DFT results

| Compound | Symmetry | Case | Theory | Result |
|---|---|---|---|---|
| BaNi2Ge2 | C2/m | - | PBEsol, Reuss's bound at 300 K | Reuss bulk modulus at 300 K by PBEsol 55 GPa |
| Hf6RuSb2 | P-62m | - | r2SCAN meta-GGA | formation energy -0.55 eV/atom |
| NaNb3O8 | Ibam | - | r2SCAN meta-GGA | formation energy -2.83 eV/atom |
| Sr2PbZrO5 | Ima2 | - | r2SCAN meta-GGA | calculated least direct gap 2.67 eV |
| NaBeAs | P63/mmc | - | r2SCAN+rVV10 | bulk modulus 49 GPa |
| Se | Pm-3m | - | DFT (PBE) | net magnetic moment 0.00 μB/atom |
| LiAgFeF6 | C2 | - | r2SCAN+U | net magnetic moment 0.00 μB/atom |
| Al4SiP2S | I-42m | - | HSE06+D3 | net magnetic moment 0.00 μB/atom |
| V2O5 | I213 | - | r2SCAN meta-GGA | net magnetic moment 0.00 μB/atom |
| Fe2Ge | Pbcm | - | r2SCAN meta-GGA | largest atomic moment 2.39 μB; magnetisation 1.22 T |
| LiH4BO4 | I-4 | - | r2SCAN meta-GGA | net magnetic moment 0.00 μB/atom |
| Pd2CdAs | Cmcm | - | r2SCAN meta-GGA | volume 17.0 Å³/atom |
| MnCuGe | Pnma | - | r2SCAN meta-GGA | formation energy -0.11 eV/atom |
| La(BrO)(CO3) | Amm2 | - | derived from G0W0@HSE06 | widening of HSE06's gap by G0W0 1.94 eV |
| L12 Fe3Ga | Pm-3m | double counting: fixed, kelvin: 600 | PBEsol+DMFT at 600 K with a fixed double counting, paramagnetic | paramagnet's gap by DMFT 0.0 eV; paramagnet's largest lasting local moment along one axis by DMFT 1.7 μB; largest instantaneous local moment along one axis by DMFT 2.31 μB |
| Sc6RhTe2 | P-62m | - | DFT (PBE) | net magnetic moment 0.00 μB/atom |
| KScCl2F2 | P4/mmm | - | r2SCAN meta-GGA | volume 22.6 Å³/atom |
| Rb2O | P42/mnm | - | G0W0@r2SCAN | least direct gap by G0W0 from r2SCAN 1.71 eV; excess of the least direct gap over the band gap by G0W0 from r2SCAN 0.11 eV |
| AuCrO2 | R-3m | - | r2SCAN+U | calculated band gap 1.46 eV |
| CaV2O5 | Cmcm | - | r2SCAN+rVV10 | formation energy -2.87 eV/atom |
| Cu2B2O5 | P-1 | - | r2SCAN meta-GGA | formation energy -1.70 eV/atom |
| YCoSn | Pnma | - | r2SCAN meta-GGA | density 7.00 g/cm³; energy above competing phases 66 meV/atom; cohesive energy 4.54 eV/atom; states at Fermi level 0.53 per eV per atom |
| CrTiCl8 | F-43m | - | DFT (PBE) | largest atomic moment 1.63 μB; magnetisation 0.05 T; lead of parallel spins over the best other order 0.0 meV per magnetic atom |
| LaRe2Ni9 | R-3m | treated as non-magnetic | r2SCAN meta-GGA | shear modulus 95 GPa; Young's modulus 245 GPa |
| KNa2Sb | Fm-3m | - | r2SCAN meta-GGA | volume 28.7 Å³/atom |
| Na4TiO4 | P-1 | - | DFT (PBE) | volume 14.1 Å³/atom |
| K2Ti2O5 | Fdd2 | - | r2SCAN+U | net magnetic moment 0.00 μB/atom |
| LiBaYSe3 | Cmcm | - | r2SCAN+rVV10 | density 4.97 g/cm³; cohesive energy 4.85 eV/atom |
| Ca3Fe2O5Cl2 | Fmm2 | - | r2SCAN meta-GGA | volume 14.4 Å³/atom |
| HfBrCl | C2/m | - | HSE06 hybrid DFT | calculated band gap 1.14 eV |
| PtPoO4 | P21/c | - | r2SCAN+rVV10 | formation energy -0.89 eV/atom |
| CaIn2S4 | R-3m | - | HSE06 hybrid DFT | formation energy -1.13 eV/atom |